Relaxed structures from a DFT study of interstitial Zn at the Al core of the 30° Shockley partial in AlSb (F-43m)

They can include metastable forms and reference structures, such as a clean host or a free molecule. Learned potentials proposed many of the starting structures, and made any amorphous part.

The defect in the dipole's cell (Al288Sb288Zn, charge +1, net moment 1 μB), relaxed in r2SCAN:
577
Lattice="23.3494 -21.4254 1.0394 22.1577 21.4254 -0.9375 0 0 17.4789" pbc="T T T"
Sb 13.612 10.237 -0.4
Al 16.152 11.121 -0.268
Al 31.294 11.15 -0.333
Sb 18.727 6.676 -0.215
Sb 26.306 6.671 -0.178
Al 21.253 7.56 -0.178
Al 28.815 7.57 -0.234
Sb 21.23 10.235 -0.194
Sb 28.79 10.236 -0.24
Al 23.753 11.126 -0.186
Sb 16.183 13.807 -0.243
Al 18.724 14.688 -0.16
Al 26.281 14.699 -0.179
Al 18.789 4.002 -0.142
Al 26.37 4 -0.114
Sb 23.761 13.8 -0.148
Sb 18.794 17.366 -0.068
Sb 26.319 17.372 -0.096
Al 16.525 0.438 0.043
Al 24.001 0.433 0.039
Al 21.334 18.279 -0.04
Sb 14.056 -0.472 0.093
Al 14.11 -3.147 0.284
Al 29.249 -3.132 0.266
Zn 35.196 0.861 0.288
Sb 31.908 -7.575 0.424
Sb 34.454 -3.926 0.421
Al 11.681 -6.818 0.5
Al 34.44 -6.642 0.525
Sb 11.675 -4.191 0.508
Sb 9.14 -7.623 0.644
Al 6.67 -3.127 0.782
Al 37.021 -3.127 0.903
Sb 6.756 -0.443 0.967
Al 4.294 0.467 1.037
Sb 44.884 -0.465 1.163
Al 42.393 0.452 1.223
Sb 4.615 3.132 1.319
Sb 37.301 -0.466 1.432
Al 7.188 3.991 1.399
Sb 7.241 6.676 1.496
Al 37.617 4.085 1.595
Sb 37.624 6.741 1.645
Al 9.793 7.529 1.696
Sb 12.428 3.051 1.822
Sb 35.094 3.263 1.794
Al 32.564 7.652 1.82
Sb 32.564 10.302 1.839
Al 12.342 11.153 1.76
Al 14.951 3.985 1.946
Sb 14.907 6.667 1.865
Sb 30.085 6.685 1.941
Sb 17.429 10.236 1.928
Al 30.142 4.014 1.997
Sb 22.522 6.669 2.015
Al 17.44 7.556 1.954
Al 25.039 7.559 2.006
Sb 25.01 10.23 1.996
Al 19.961 11.121 1.988
Al 27.526 11.122 1.954
Sb 19.982 13.799 2.026
Sb 27.521 13.789 1.99
Al 22.51 14.695 2.046
Sb 10.365 -0.657 2.144
Sb 32.816 -0.438 2.106
Sb 20.072 3.11 2.065
Sb 27.644 3.109 2.073
Al 22.589 3.997 2.082
Sb 22.566 17.371 2.136
Al 25.093 18.283 2.113
Sb 25.282 -0.466 2.232
Al 12.748 0.41 2.248
Al 20.233 0.441 2.237
Al 27.776 0.439 2.211
Sb 17.728 -0.452 2.277
Sb 20.395 -18.297 2.385
Al 22.925 -17.391 2.352
Sb 22.995 -14.716 2.437
Al 22.988 -6.693 2.448
Sb 22.923 -4.021 2.374
Al 17.867 -3.123 2.396
Al 25.441 -3.136 2.385
Al 17.981 -13.801 2.498
Al 25.527 -13.827 2.45
Sb 17.978 -11.134 2.526
Sb 25.55 -11.148 2.481
Al 28.084 -10.267 2.531
Al 20.497 -10.249 2.48
Sb 20.47 -7.578 2.461
Sb 28.077 -7.584 2.501
Al 15.417 -6.693 2.541
Sb 15.365 -4.022 2.479
Sb 30.571 -4.007 2.484
Al 33.102 -3.088 2.544
Al 30.61 -6.694 2.583
Sb 33.166 -11.194 2.689
Al 12.935 -10.272 2.669
Sb 12.92 -7.616 2.7
Sb 35.716 -7.568 2.742
Al 10.391 -3.232 2.661
Al 7.874 -6.745 2.845
Sb 7.886 -4.088 2.922
Al 35.114 0.717 2.886
Al 38.268 -6.726 2.976
Sb 38.333 -4.041 3.068
Al 8.174 0.43 3.127
Al 40.897 -3.157 3.165
Sb 3.089 -0.461 3.226
Al 0.605 0.456 3.284
Sb 41.166 -0.484 3.399
Al 38.704 0.442 3.574
Sb 8.485 3.079 3.585
Sb 38.814 3.129 3.752
Al 11.065 3.894 3.936
Sb 11.071 6.603 3.913
Al 36.373 7.616 3.85
Al 33.839 4.158 4.023
Sb 33.839 6.798 3.979
Al 13.604 7.536 4.024
Sb 13.611 10.235 3.969
Al 31.3 11.156 4.041
Al 28.819 7.574 4.13
Sb 28.793 10.242 4.127
Al 16.151 11.115 4.104
Sb 16.181 13.801 4.132
Sb 16.251 3.101 4.17
Sb 31.406 3.107 4.175
Al 18.78 3.994 4.229
Sb 18.719 6.67 4.155
Sb 26.311 6.674 4.19
Al 21.246 7.557 4.192
Sb 21.227 10.233 4.177
Al 23.75 11.126 4.183
Sb 23.763 13.802 4.222
Al 18.72 14.684 4.214
Al 26.284 14.699 4.19
Al 31.543 0.425 4.325
Sb 23.871 3.106 4.275
Al 26.377 4.003 4.25
Sb 18.783 17.363 4.311
Sb 26.331 17.376 4.276
Al 21.321 18.274 4.335
Sb 21.532 -0.457 4.416
Sb 29.047 -0.466 4.409
Al 16.413 0.434 4.439
Al 24.031 0.437 4.407
Sb 24.168 -18.292 4.53
Al 26.71 -17.391 4.547
Al 21.655 -3.128 4.549
Sb 13.894 -0.474 4.535
Al 19.171 -17.385 4.593
Sb 26.784 -14.714 4.638
Al 21.744 -13.818 4.63
Sb 24.262 -7.582 4.64
Al 19.209 -6.691 4.647
Sb 19.147 -4.021 4.576
Sb 26.732 -4.027 4.589
Al 29.253 -3.131 4.633
Sb 19.222 -14.711 4.667
Al 29.327 -13.835 4.708
Sb 21.756 -11.143 4.661
Sb 29.361 -11.149 4.729
Al 24.282 -10.257 4.662
Al 16.722 -10.25 4.721
Sb 16.697 -7.584 4.708
Al 26.79 -6.703 4.671
Al 14.094 -3.141 4.665
Sb 14.215 -11.159 4.817
Al 31.901 -10.267 4.847
Sb 31.917 -7.566 4.791
Sb 34.488 -3.916 4.789
Al 11.637 -6.704 4.882
Al 34.451 -6.634 4.892
Sb 11.597 -4.027 4.896
Sb 9.131 -7.61 5.016
Al 6.699 -3.155 5.147
Al 37.073 -3.131 5.255
Sb 6.896 -0.473 5.306
Al 4.395 0.453 5.405
Al 35.133 0.723 5.472
Sb 44.853 -0.47 5.552
Al 42.374 0.452 5.619
Sb 37.456 -0.496 5.737
Sb 4.627 3.127 5.685
Al 7.19 3.999 5.755
Sb 7.243 6.682 5.86
Al 37.627 4.116 5.954
Sb 37.639 6.764 6.018
Al 9.794 7.534 6.061
Al 12.342 11.154 6.128
Sb 12.393 3.035 6.207
Sb 35.13 3.281 6.156
Sb 14.895 6.651 6.237
Al 32.575 7.631 6.188
Sb 32.568 10.284 6.206
Al 14.937 3.964 6.322
Al 30.134 4.018 6.347
Sb 30.086 6.687 6.307
Al 17.432 7.546 6.326
Sb 17.424 10.228 6.301
Al 27.523 11.117 6.321
Sb 20.077 3.111 6.429
Sb 27.642 3.107 6.442
Al 22.591 3.999 6.445
Sb 22.522 6.671 6.382
Al 25.038 7.56 6.372
Sb 25.008 10.23 6.364
Al 19.957 11.116 6.36
Sb 19.979 13.795 6.397
Sb 27.515 13.783 6.363
Al 22.507 14.692 6.416
Sb 32.93 -0.413 6.509
Sb 22.561 17.369 6.505
Al 25.087 18.283 6.478
Sb 17.767 -0.463 6.588
Sb 25.297 -0.463 6.611
Al 20.258 0.442 6.575
Al 27.798 0.438 6.585
Al 22.928 -17.386 6.727
Sb 22.931 -4.017 6.747
Sb 20.402 -18.295 6.761
Sb 22.994 -14.712 6.809
Al 25.524 -13.818 6.822
Sb 20.475 -7.573 6.835
Al 22.994 -6.69 6.819
Sb 15.382 -4.043 6.828
Sb 30.585 -4.001 6.847
Al 17.88 -3.132 6.753
Al 25.448 -3.133 6.755
Al 12.655 0.407 6.764
Al 17.996 -13.788 6.867
Sb 17.986 -11.124 6.899
Sb 25.551 -11.141 6.851
Al 28.086 -10.261 6.903
Al 20.505 -10.243 6.851
Sb 28.082 -7.578 6.87
Al 15.43 -6.712 6.897
Al 30.616 -6.689 6.949
Al 33.115 -3.074 6.896
Al 12.94 -10.294 7.006
Sb 12.932 -7.643 7.006
Sb 33.165 -11.191 7.057
Sb 35.714 -7.569 7.112
Al 7.869 -6.76 7.223
Al 10.379 -3.283 7.182
Sb 7.864 -4.105 7.318
Al 38.266 -6.733 7.352
Sb 38.328 -4.049 7.447
Al 40.888 -3.155 7.546
Sb 3.089 -0.458 7.56
Al 0.603 0.457 7.64
Al 7.991 0.47 7.58
Sb 10.366 -0.67 7.793
Sb 41.136 -0.479 7.801
Al 38.679 0.486 7.897
Sb 8.458 3.103 7.961
Sb 38.82 3.154 8.113
Al 36.372 7.636 8.218
Al 11.055 3.909 8.318
Al 33.837 4.124 8.333
Sb 11.063 6.613 8.285
Sb 13.609 10.237 8.338
Sb 33.851 6.775 8.354
Al 13.601 7.539 8.395
Al 31.294 11.141 8.404
Sb 16.274 3.105 8.537
Sb 31.39 3.144 8.546
Sb 18.727 6.677 8.525
Al 28.812 7.569 8.495
Sb 21.228 10.234 8.547
Sb 28.787 10.235 8.494
Al 16.151 11.116 8.476
Sb 16.18 13.802 8.507
Sb 23.861 3.104 8.641
Al 18.795 4.004 8.595
Al 26.365 4.004 8.613
Sb 26.304 6.673 8.557
Al 21.253 7.56 8.561
Al 23.751 11.123 8.554
Sb 23.756 13.796 8.593
Al 18.72 14.686 8.586
Al 26.275 14.69 8.562
Sb 26.301 17.363 8.646
Al 31.602 0.485 8.661
Sb 18.785 17.366 8.685
Al 21.326 18.276 8.709
Sb 14.111 -0.495 8.841
Sb 21.504 -0.457 8.786
Sb 29.108 -0.457 8.771
Al 16.568 0.446 8.774
Al 24.006 0.434 8.769
Sb 24.171 -18.292 8.902
Al 26.713 -17.391 8.914
Sb 19.141 -4.018 8.948
Al 21.65 -3.126 8.918
Al 19.181 -17.377 8.966
Sb 19.226 -14.705 9.039
Sb 26.783 -14.714 9.004
Al 21.748 -13.814 9.003
Sb 21.76 -11.14 9.033
Al 24.286 -10.253 9.034
Sb 24.269 -7.577 9.011
Al 19.204 -6.689 9.018
Al 26.797 -6.696 9.04
Sb 26.744 -4.018 8.958
Al 14.141 -3.175 9.026
Al 29.271 -3.128 8.998
Al 29.328 -13.843 9.079
Sb 29.358 -11.155 9.099
Al 16.718 -10.248 9.093
Sb 16.69 -7.582 9.083
Sb 14.2 -11.133 9.191
Al 31.898 -10.273 9.217
Sb 31.909 -7.573 9.162
Al 11.689 -6.867 9.234
Sb 11.71 -4.24 9.241
Sb 34.461 -3.936 9.156
Al 34.443 -6.65 9.265
Sb 9.139 -7.633 9.381
Al 6.65 -3.15 9.52
Al 37.03 -3.158 9.62
Sb 6.7 -0.461 9.704
Al 4.251 0.479 9.795
Sb 44.865 -0.467 9.927
Sb 37.334 -0.48 10.009
Al 42.377 0.452 10
Sb 4.609 3.137 10.063
Al 7.184 3.997 10.146
Sb 7.238 6.68 10.239
Al 37.643 4.117 10.325
Sb 37.631 6.765 10.385
Al 9.79 7.534 10.438
Al 35.079 0.73 10.484
Sb 35.11 3.327 10.529
Al 32.57 7.642 10.546
Al 12.341 11.15 10.5
Sb 12.439 3.065 10.556
Sb 14.91 6.672 10.603
Sb 32.567 10.293 10.572
Sb 10.438 -0.677 10.749
Al 14.967 3.992 10.686
Al 30.109 4.034 10.723
Sb 30.08 6.7 10.674
Al 17.444 7.559 10.696
Al 25.041 7.56 10.744
Sb 17.429 10.238 10.673
Sb 25.012 10.231 10.734
Al 19.962 11.121 10.73
Al 27.529 11.12 10.691
Sb 27.525 13.788 10.728
Sb 20.077 3.111 10.802
Sb 27.626 3.109 10.803
Al 22.593 3.999 10.818
Sb 22.524 6.671 10.754
Sb 19.98 13.798 10.769
Al 22.508 14.692 10.789
Sb 32.81 -0.466 10.931
Al 27.782 0.44 10.921
Sb 22.561 17.368 10.881
Al 25.086 18.278 10.858
Sb 17.756 -0.456 11.006
Sb 25.287 -0.465 10.958
Al 12.827 0.434 10.965
Al 20.253 0.443 10.969
Sb 20.401 -18.295 11.137
Al 22.927 -17.388 11.101
Sb 22.928 -4.018 11.113
Al 17.883 -3.128 11.133
Al 25.445 -3.134 11.12
Sb 22.994 -14.713 11.181
Al 17.992 -13.791 11.238
Al 25.525 -13.824 11.194
Sb 25.549 -11.146 11.222
Al 20.502 -10.244 11.22
Sb 20.474 -7.575 11.202
Sb 28.076 -7.583 11.242
Al 22.993 -6.69 11.187
Sb 15.386 -4.038 11.221
Sb 30.572 -4.012 11.226
Sb 17.983 -11.127 11.268
Al 28.083 -10.265 11.273
Al 15.428 -6.708 11.278
Al 30.61 -6.7 11.324
Al 33.114 -3.133 11.295
Sb 33.163 -11.192 11.428
Al 12.94 -10.289 11.407
Sb 12.932 -7.637 11.437
Al 10.409 -3.288 11.361
Sb 35.711 -7.573 11.485
Al 7.879 -6.752 11.583
Al 38.258 -6.719 11.721
Sb 7.89 -4.092 11.653
Sb 38.308 -4.03 11.821
Al 8.17 0.437 11.78
Al 40.872 -3.149 11.91
Sb 3.063 -0.466 11.977
Al 0.583 0.457 12.039
Sb 41.056 -0.466 12.147
Al 38.573 0.486 12.264
Sb 8.506 3.071 12.313
Sb 38.796 3.153 12.496
Sb 11.074 6.609 12.65
Al 36.37 7.616 12.597
Al 11.085 3.903 12.68
Al 33.79 4.164 12.715
Sb 33.832 6.802 12.717
Sb 13.612 10.238 12.71
Al 13.609 7.54 12.766
Al 16.15 11.125 12.846
Al 31.304 11.155 12.777
Sb 16.262 3.108 12.91
Sb 31.358 3.145 12.905
Sb 18.725 6.673 12.895
Sb 26.312 6.675 12.929
Al 21.252 7.558 12.932
Al 28.818 7.579 12.871
Sb 21.231 10.234 12.916
Sb 28.795 10.246 12.867
Al 23.755 11.126 12.924
Sb 16.175 13.813 12.876
Al 26.291 14.699 12.93
Al 31.473 0.483 13.049
Sb 23.869 3.106 13.014
Al 18.79 3.998 12.969
Al 26.372 4.004 12.991
Sb 23.769 13.801 12.961
Al 18.716 14.691 12.953
Sb 18.773 17.371 13.048
Sb 26.343 17.375 13.01
Sb 29.01 -0.469 13.132
Al 24.031 0.437 13.139
Al 21.314 18.276 13.076
Sb 13.94 -0.474 13.237
Sb 21.532 -0.457 13.157
Al 16.445 0.442 13.157
Sb 24.165 -18.293 13.278
Al 19.164 -17.383 13.337
Al 26.708 -17.391 13.296
Sb 19.149 -4.02 13.321
Sb 26.726 -4.028 13.328
Al 21.657 -3.127 13.289
Sb 19.216 -14.709 13.412
Sb 26.78 -14.715 13.381
Al 21.739 -13.818 13.373
Sb 21.753 -11.143 13.404
Al 24.279 -10.258 13.403
Sb 24.259 -7.582 13.381
Al 19.209 -6.691 13.389
Al 26.786 -6.704 13.412
Al 14.106 -3.144 13.392
Al 29.248 -3.135 13.372
Al 29.324 -13.839 13.454
Sb 29.356 -11.154 13.471
Al 16.721 -10.251 13.465
Sb 16.697 -7.585 13.454
Sb 31.907 -7.577 13.535
Sb 34.467 -3.944 13.547
Sb 14.212 -11.158 13.565
Al 31.897 -10.275 13.59
Al 11.643 -6.709 13.604
Al 34.441 -6.654 13.64
Sb 11.61 -4.032 13.611
Sb 9.136 -7.61 13.754
Al 6.712 -3.15 13.886
Al 37.029 -3.106 14.002
Sb 6.937 -0.469 14
Al 4.424 0.448 14.115
Sb 44.806 -0.466 14.293
Sb 37.249 -0.437 14.406
Al 42.313 0.451 14.359
Sb 4.638 3.121 14.422
Al 7.205 3.982 14.498
Sb 7.25 6.67 14.595
Al 37.585 4.105 14.707
Sb 35.061 3.323 14.844
Sb 37.625 6.757 14.768
Al 9.798 7.53 14.804
Sb 12.415 3.052 14.936
Al 32.574 7.636 14.935
Sb 32.567 10.29 14.947
Al 12.343 11.152 14.871
Sb 14.904 6.662 14.977
Sb 17.429 10.235 15.038
Al 14.949 3.977 15.063
Al 30.122 4.029 15.11
Sb 22.526 6.67 15.123
Sb 30.082 6.696 15.05
Al 17.439 7.554 15.065
Al 25.042 7.559 15.114
Sb 25.012 10.23 15.104
Al 19.962 11.121 15.097
Al 27.528 11.121 15.064
Sb 19.984 13.8 15.132
Sb 27.523 13.788 15.103
Sb 32.723 -0.478 15.199
Sb 20.078 3.111 15.172
Sb 27.633 3.108 15.183
Al 22.594 3.998 15.189
Al 22.513 14.696 15.153
Sb 22.572 17.372 15.237
Al 25.1 18.286 15.213
Sb 17.755 -0.456 15.336
Sb 25.277 -0.465 15.348
Al 20.251 0.442 15.318
Al 27.773 0.437 15.323
Al 12.655 0.412 15.416
Al 35.051 0.739 15.352
Sb 20.384 -18.3 15.506
Al 22.914 -17.392 15.471
Sb 22.924 -4.019 15.49
Al 17.871 -3.126 15.492
Al 25.441 -3.135 15.496
Sb 22.986 -14.717 15.55
Al 17.982 -13.793 15.611
Al 25.518 -13.824 15.565
Sb 17.979 -11.128 15.644
Sb 25.543 -11.148 15.592
Al 28.078 -10.271 15.644
Al 20.498 -10.245 15.594
Sb 20.469 -7.575 15.578
Sb 28.068 -7.591 15.612
Al 15.423 -6.701 15.638
Al 22.989 -6.692 15.561
Sb 15.372 -4.032 15.575
Sb 30.551 -4.025 15.594
Al 33.074 -3.108 15.645
Al 30.6 -6.708 15.694
Sb 33.166 -11.194 15.797
Al 12.936 -10.279 15.751
Sb 12.923 -7.623 15.752
Sb 35.714 -7.571 15.857
Al 10.39 -3.237 15.879
Al 7.875 -6.745 15.964
Al 38.258 -6.706 16.092
Sb 7.882 -4.09 16.055
Sb 38.309 -4.014 16.19
Al 40.878 -3.146 16.284
Sb 10.428 -0.647 16.336
Sb 3.114 -0.455 16.277
Al 8.06 0.451 16.289
Al 0.618 0.454 16.355
Sb 41.064 -0.47 16.541
Al 38.558 0.428 16.642
Sb 8.472 3.091 16.7
Sb 38.772 3.11 16.855
Sb 11.068 6.606 17.023
Al 36.361 7.64 16.967
Al 11.063 3.898 17.056
Al 33.84 4.142 17.076
Sb 33.838 6.791 17.112
Al 13.603 7.539 17.135
Sb 16.27 3.103 17.279
Sb 31.397 3.129 17.281
Al 31.52 0.457 17.383
Sb 23.864 3.104 17.388
Sb 21.494 -0.455 17.534
Sb 29.04 -0.465 17.524
Sb 24.175 -18.295 17.635
Al 19.138 -17.399 17.704
Al 26.718 -17.397 17.65
Sb 26.787 -14.719 17.741
Al 21.734 -13.825 17.743
Sb 19.13 -4.013 17.691
Sb 26.728 -4.028 17.7
Al 21.642 -3.126 17.66
Sb 19.209 -14.722 17.779
Al 29.332 -13.849 17.815
Sb 29.36 -11.161 17.837
Sb 21.752 -11.15 17.773
Al 24.277 -10.261 17.774
Al 16.712 -10.241 17.836
Sb 16.681 -7.574 17.825
Sb 24.26 -7.586 17.751
Al 19.196 -6.684 17.759
Al 26.787 -6.704 17.782
Sb 14.195 -11.125 17.935
Al 31.899 -10.275 17.958
